Formula & Case & Functional & Remark & Result \\
\hline
wurtzite ZnO alloyed with Ca at 25% of the cation sites & (0001) film at 0% biaxial strain, one quasi-random Zn36Ca12O48 cell, single domain & r2SCAN & not checked against measurements & elastic constant C11 172 GPa; elastic constant C12 112 GPa; elastic constant C13 100 GPa; elastic constant C33 136 GPa; elastic constant C44 35 GPa \\
wurtzite AlN with Sr on 12.5% of the cation sites and Ti on 12.5% of the cation sites & stress-free, one quasi-random Al36Sr6Ti6N48 cell, single domain & HSE06 & not checked against measurements & elastic constant C11 292 GPa; elastic constant C12 131 GPa; elastic constant C13 107 GPa; elastic constant C33 279 GPa; elastic constant C44 87 GPa \\
oxygen-deficient wurtzite ZnO (4.17% of O sites vacant, no charge compensation) & stress-free, Zn48O46 cell, single domain & r2SCAN & not checked against measurements & elastic constant C11 201 GPa; elastic constant C12 118 GPa; elastic constant C13 100 GPa; elastic constant C33 202 GPa; elastic constant C44 39 GPa \\
wurtzite AlN & (0001) film at -3% biaxial strain, single domain & LDA & not checked against measurements & elastic constant C11 453 GPa; elastic constant C12 190 GPa; elastic constant C13 118 GPa; elastic constant C33 463 GPa; elastic constant C44 101 GPa \\
polar orthorhombic (Pca21) Hf0.5Zr0.5O2 with Sr on 3.12% of the cation sites and compensating vacancies on 1.56% of the O sites & (001) film at 0% biaxial strain, one quasi-random Zr16Hf15SrO63 cell, single domain, axis 1 the long one and 3 along the polarization as counted from fluorite & LDA & not checked against measurements & elastic constant C11 395 GPa; elastic constant C22 380 GPa; elastic constant C33 372 GPa; elastic constant C23 129 GPa; elastic constant C13 130 GPa; elastic constant C12 161 GPa \\
wurtzite GaN with Y on 16.7% of the cation sites & stress-free, one quasi-random Ga40Y8N48 cell, single domain & PBEsol & not checked against measurements & elastic constant C11 274 GPa; elastic constant C12 127 GPa; elastic constant C13 110 GPa; elastic constant C33 267 GPa; elastic constant C44 72 GPa \\
HfO2 (polar orthorhombic Pca2₁) doped with Mg on 6.25% of the cation sublattice and charge-balanced by vacancies on 3.12% of O sites & (001) film at 0% biaxial strain, one quasi-random Hf30Mg2O62 cell, single domain, axis 1 the long one and 3 along the polarization as counted from fluorite & PBEsol & not checked against measurements & elastic constant C11 355 GPa; elastic constant C22 374 GPa; elastic constant C33 385 GPa; elastic constant C23 129 GPa; elastic constant C13 111 GPa; elastic constant C12 142 GPa \\
wz-AlN:Mg,Sn with 8.33% Mg and 8.33% Sn as percentages of all cation sites & stress-free, one quasi-random Al40Mg4Sn4N48 cell, single domain & HSE06 & not checked against measurements & elastic constant C11 368 GPa; elastic constant C12 133 GPa; elastic constant C13 107 GPa; elastic constant C33 336 GPa; elastic constant C44 109 GPa \\
polar orthorhombic (Pca21) ZrO2 with Gd on 6.25% of the cation sites and compensating vacancies on 1.56% of the O sites & (001) film at -2% biaxial strain, one quasi-random Zr30Gd2O63 cell, single domain, axis 1 the long one and 3 along the polarization as counted from fluorite & PBEsol & not checked against measurements & elastic constant C11 343 GPa; elastic constant C22 381 GPa; elastic constant C33 405 GPa; elastic constant C23 153 GPa; elastic constant C13 125 GPa; elastic constant C12 195 GPa \\
wz-AlN:Mg,V with 8.33% Mg and 4.17% V as percentages of all cation sites & stress-free, one quasi-random Al42Mg4V2N48 cell, single domain & HSE06 & not checked against measurements & elastic constant C11 375 GPa; elastic constant C12 136 GPa; elastic constant C13 112 GPa; elastic constant C33 337 GPa; elastic constant C44 113 GPa \\
ZrO2 (polar orthorhombic Pca2₁) doped with Ga on 6.25% of the cation sublattice and charge-balanced by vacancies on 1.56% of O sites & stress-free, one quasi-random Zr30Ga2O63 cell, single domain, axis 1 the long one and 3 along the polarization as counted from fluorite & PBEsol & not checked against measurements & elastic constant C11 313 GPa; elastic constant C22 366 GPa; elastic constant C33 372 GPa; elastic constant C23 127 GPa; elastic constant C13 102 GPa; elastic constant C12 128 GPa \\
wurtzite AlN with Zn on 12.5% of the cation sites and Ge on 12.5% of the cation sites & stress-free, one quasi-random Al36Zn6Ge6N48 cell, single domain & r2SCAN+rVV10 & not checked against measurements & elastic constant C11 379 GPa; elastic constant C12 136 GPa; elastic constant C13 103 GPa; elastic constant C33 378 GPa; elastic constant C44 107 GPa \\
wz-AlN:Mg,Ti with 8.33% Mg and 8.33% Ti as percentages of all cation sites & stress-free, one quasi-random Al40Mg4Ti4N48 cell, single domain & PBEsol & not checked against measurements & elastic constant C11 342 GPa; elastic constant C12 138 GPa; elastic constant C13 114 GPa; elastic constant C33 285 GPa; elastic constant C44 102 GPa \\
wurtzite Al0.75Sc0.25N with Ga on 8.33% of the cation sites & (0001) film at -2% biaxial strain, one quasi-random Al32Sc12Ga4N48 cell, single domain & PBEsol & not checked against measurements & elastic constant C11 329 GPa; elastic constant C12 161 GPa; elastic constant C13 131 GPa; elastic constant C33 285 GPa; elastic constant C44 82 GPa \\
wurtzite AlN alloyed with La at 16.7% of the cation sites & (0001) film at -2% biaxial strain, one quasi-random Al40La8N48 cell, single domain & r2SCAN & not checked against measurements & elastic constant C11 307 GPa; elastic constant C12 153 GPa; elastic constant C13 109 GPa; elastic constant C33 336 GPa; elastic constant C44 75 GPa \\
wurtzite AlN alloyed with Gd at 33.3% of the cation sites & (0001) film at -2% biaxial strain, one quasi-random Al32Gd16N48 cell, single domain & r2SCAN+rVV10 & not checked against measurements & elastic constant C11 249 GPa; elastic constant C12 134 GPa; elastic constant C13 127 GPa; elastic constant C33 268 GPa; elastic constant C44 52 GPa \\
wurtzite AlN with Sc on 50% of the cation sites & (0001) film at 0% biaxial strain, one quasi-random Al24Sc24N48 cell, single domain & r2SCAN & not checked against measurements & elastic constant C11 285 GPa; elastic constant C12 159 GPa; elastic constant C13 138 GPa; elastic constant C33 130 GPa; elastic constant C44 113 GPa \\
wurtzite AlN alloyed with Y at 8.33% of the cation sites & (0001) film at -2% biaxial strain, one quasi-random Al44Y4N48 cell, single domain & r2SCAN+rVV10 & not checked against measurements & elastic constant C11 386 GPa; elastic constant C12 166 GPa; elastic constant C13 123 GPa; elastic constant C33 375 GPa; elastic constant C44 98 GPa \\
wz-AlN:Be,Zr with 12.5% Be and 12.5% Zr as percentages of all cation sites & stress-free, one quasi-random Al36Be6Zr6N48 cell, single domain & r2SCAN+rVV10 & not checked against measurements; linear only in small strains & elastic constant C11 342 GPa; elastic constant C12 146 GPa; elastic constant C13 119 GPa; elastic constant C33 255 GPa; elastic constant C44 109 GPa \\
wurtzite Zn0.67Mg0.33O alloyed with Sr at 4.17% of the cation sites & stress-free, one quasi-random Zn30Mg16Sr2O48 cell, single domain & r2SCAN+rVV10 & not checked against measurements & elastic constant C11 196 GPa; elastic constant C12 119 GPa; elastic constant C13 106 GPa; elastic constant C33 179 GPa; elastic constant C44 40 GPa \\
polar Pca2₁ phase of ZrO2 with 6.25 cat.% Y and 6.25 cat.% Ta & stress-free, one quasi-random Zr28Y2Ta2O64 cell, single domain, axis 1 the long one and 3 along the polarization as counted from fluorite & r2SCAN+rVV10 & not checked against measurements & elastic constant C11 366 GPa; elastic constant C22 382 GPa; elastic constant C33 367 GPa; elastic constant C23 125 GPa; elastic constant C13 109 GPa; elastic constant C12 143 GPa \\
ZrO2 (polar orthorhombic Pca2₁) doped with Mg on 3.12% of the cation sublattice and charge-balanced by vacancies on 1.56% of O sites & (001) film at +1% biaxial strain, one quasi-random Zr31MgO63 cell, single domain, axis 1 the long one and 3 along the polarization as counted from fluorite & LDA & not checked against measurements & elastic constant C11 344 GPa; elastic constant C22 372 GPa; elastic constant C33 355 GPa; elastic constant C23 121 GPa; elastic constant C13 110 GPa; elastic constant C12 130 GPa \\
polar Pca2₁ phase of HfO2 with 6.25 cat.% Gd and 6.25 cat.% Ta & stress-free, one quasi-random Hf28Gd2Ta2O64 cell, single domain, axis 1 the long one and 3 along the polarization as counted from fluorite & r2SCAN+rVV10 & not checked against measurements & elastic constant C11 392 GPa; elastic constant C22 407 GPa; elastic constant C33 391 GPa; elastic constant C23 133 GPa; elastic constant C13 117 GPa; elastic constant C12 154 GPa \\
w-AlN with 12.5% of the cation sites occupied by Mg and 12.5% by Zr (dopants filling adjacent c-planes in sequence) & stress-free, Al36Mg6Zr6N48 cell, single domain & LDA & not checked against measurements & elastic constant C11 326 GPa; elastic constant C12 126 GPa; elastic constant C13 118 GPa; elastic constant C33 305 GPa; elastic constant C44 70 GPa \\